DFT results

With one-shot HSE06 on r2SCAN+rVV10 orbitals and geometries, we obtain for an unsupported (11-20) nanosheet of 10 cation layers taken from the wurtzite polymorph of GaN (P6_3mc) (H2O coverage of 1 per 29 Å² on each side) (remark: not checked against measurements) an excess energy over bulk wurtzite (space group P63mc) and isolated H2O at 0 K of 141.1 meV per cation.